Computed values

Compound & Symmetry & Functional & Remark & Formation energy per atom [eV per atom] \\
\hline
zirconium molybdenum carbide Zr$_2$Mo$_2$C$_3$ & R-3m, no. 166 & MS-B86bl & doubtful: it includes the strain energy of another functional's geometry & -0.54 \\
Zr-Ir-In compound Zr$_2$Ir$_3$In$_2$ & R-3m, no. 166 & BEEF-vdW & - & -0.60 \\
AsSeCl & P3m1 & PET-OMat-S+D3(BJ) (machine-learned potential) & - & -0.50 \\
francium potassium fluoride FrK$_2$F$_3$ & P-3m1, no. 164 & SG4 & - & -2.56 \\
Ti4CN2O & P2/m & revTPSS & doubtful: it includes the strain energy of another functional's geometry & -1.85 \\
H$_2$AlI$_5$ & P1, no. 1 & r2SCAN+D4 & - & -0.58 \\
cadmium zinc sulfide CdZn$_6$S$_7$ & R3m, no. 160 & HSE & - & -0.94 \\
LaLu$_3$Se$_4$F$_4$ & Imm2, no. 44 & r²SCAN & - & -3.11 \\
barium zinc antimonide BaZn$_2$Sb & P4mm, no. 99 & AM05 & - & -0.19 \\
NbMoPd & P4/nmm & rMS-RPBEl & - & -0.22 \\
Zr5SiN8 & R-3m & r²SCAN & - & -1.48 \\
yttrium lanthanum indium oxide Y$_2$LaInO & P4/mmm, no. 123 & r²SCAN & - & -1.56 \\